{"formula": "C49 HfSi2", "case": "(001) surface, 9.1 Å slab", "xc": "vdW-DF", "remark": "doubtful: it includes the strain energy of another functional's geometry", "E_surf [J/m^2]": 1.3}
{"formula": "AuInTe2", "sg": "R3m", "case": "As_Te defect (next to 3 Au and 1 In), 1 of 14 replaced", "xc": "r²SCAN", "substitutional energy [eV]": 0.0}
{"formula": "ordered Ta0.5Nb0.5N", "sg": "Imm2", "case": "(100) surface, 8.8 Å slab", "xc": "rev-vdW-DF2", "calculated band gap Eg [eV]": 0.0}
{"formula": "ordered Hf0.5Zr0.5O2", "sg": "Pmmn", "case": "(010) surface, 3.6 Å slab", "xc": "GGA-PBEsol", "remark": "doubtful: it includes the strain energy of another functional's geometry", "E_surf [J/m^2]": 1.0}